Crystal, Space group, Method, Remark, Result
Bi2CoRh, Pmm2, r²SCAN+rVV10, -, energy above the convex hull of competing phases 345 meV/atom; DOS at EF 0.67 per eV per atom
CaO4S, P213, DFT (r2SCAN), -, energy above the convex hull of competing phases 125 meV/atom
MoO4P, P-1, r²SCAN+U, -, energy above the convex hull of competing phases 39 meV/atom
AuMoN, P-3, DFT (r2SCAN), -, energy above the convex hull of competing phases 54 meV/atom; energy of cohesion 4.92 eV per atom; DOS at EF 0.25 per eV per atom
GeInSb, P3, r²SCAN+rVV10, -, energy above the convex hull of competing phases 67 meV/atom; energy of cohesion 3.23 eV per atom; DOS at EF 0.10 per eV per atom
ScTa6Ge, Cmcm, DFT (r2SCAN), -, energy above the convex hull of competing phases 40 meV/atom; energy of cohesion 7.17 eV per atom; DOS at EF 0.99 per eV per atom
InScSe4Zn, C2/c, r²SCAN+rVV10, -, energy above the convex hull of competing phases 13 meV/atom
MnRhBi3, Cmmm, r²SCAN+rVV10, with spin-orbit coupling, energy above the convex hull of competing phases 46 meV/atom
Mg2HfV, P4/nmm, DFT (r2SCAN), -, energy above the convex hull of competing phases 17 meV/atom; DOS at EF 0.57 per eV per atom
Sb2SnZn2, C2/m, r²SCAN+rVV10, -, energy above the convex hull of competing phases 25 meV/atom; DOS at EF 0.01 per eV per atom
AsLaSe, C2/m, r²SCAN+rVV10, -, energy above the convex hull of competing phases -76 meV/atom
Sb2Sn3Te6, R-3m, r²SCAN+rVV10, -, energy above the convex hull of competing phases 15 meV/atom; DOS at EF 0.04 per eV per atom